DFT results

Within r2SCAN+U, NpSr3Na2O6 in C2/m is found to have a nearest neighbours (Np–O) of 2.28 Å, a nearest neighbours (Sr–O) of 2.46 Å and a nearest neighbours (Na–O) of 2.54 Å.